Compound  Space group  Case  Functional  Remark  Result
HfO4Zr  #65  lanthanum-on-zirconium substitution, chemical potentials referenced to the elemental phases  HSE06 hybrid DFT  a lower state may be missing; a hybrid suits this metal reservoir poorly; not checked against measurements  formation energy (E_F = E_g/2) 2.00 eV; most stable charge state with the Fermi level at midgap -1 e; defect formation energy at the valence band maximum (q = +1) 3.85 eV; defect formation energy at the valence band maximum (q = -1) 4.66 eV
ferroelectric LiNbO3  -  yttrium-on-lithium substitution, chemical potentials referenced to the elemental phases  r2SCAN with HSE06 band edges  not checked against measurements  formation energy (E_F = E_g/2) -4.82 eV; most stable charge state with the Fermi level at midgap 2 e